amorphous gallium zinc oxide with an atomic Ga:Zn ratio of 5:1, O atom (neighbours Ga at 1.89 Å (which has 4 O), Ga at 1.89 Å (4 O), Ga at 1.90 Å (4 O); 2.45 Å from the defect) at an O vacancy (charge +1; the missing O was bonded to 3 Ga; nearest metals Ga at 1.8 Å, Ga at 2.0 Å, Ga at 2.3 Å, Ga at 3.2 Å and Ga at 3.7 Å) by HSE06 on r2SCAN geometries (remark: not checked against measurements; a learned potential made the glass; this form is never the stable one in HSE06) -> isotropic ¹⁷O hyperfine coupling -81.0 MHz, principal ¹⁷O hyperfine value (smallest in size) -71.0 MHz, principal ¹⁷O hyperfine value (middle in size) -72.0 MHz, principal ¹⁷O hyperfine value (largest in size) -100 MHz
CCHCHCO adsorbed on Ni(111) by rev-vdW-DF2 -> shortest bond from adsorbate C to surface Ni 1.84 Å, shortest bond from adsorbate O to surface Ni 1.95 Å, longest C-C bond length within the adsorbate 1.45 Å, longest C-H bond length within the adsorbate 1.10 Å, C-O bond length within the adsorbate 1.29 Å
Nb (Im-3m, No. 229), Ta solute substituting for Nb at the edge dislocation with Burgers vector 1/2⟨111⟩, b = 1/2⟨111⟩, line direction ⟨112⟩, slip plane (110), defect spacing of 8.0 Å along the line by DFT-PBEsol (remark: the same calculation in r2SCAN missed its lab check in other metals; only the best place tried, as it's hardly bound or is repelled) -> binding energy to the dislocation (positive if they attract) -0.01 eV
amorphous Si3N4 with 4.3 NH2 and 4.3 NH per nm², reaction N-H* + RuCp2 → N-Ru(C5H5)* + CpH (RuCp2 = bis(cyclopentadienyl)ruthenium), 1.16 nm² cell, gas at 10 Pa by transition-state theory on rev-vdW-DF2//r2SCAN+rVV10 (remark: this method missed its lab check on sticking probabilities; its edge-sharing tetrahedra may be unusually reactive; one patch of a glass that a learned potential made; the slab has a lower form) -> Arrhenius activation energy of the reaction from the adsorbed state (250 °C) 2.28 eV, log10 of the rate constant of the reaction from the adsorbed state in s⁻¹ (250 °C) -10.0, log10 of the reverse rate constant in s⁻¹ (250 °C) 7.3, log10 of the reaction probability per collision (250 °C) -20.9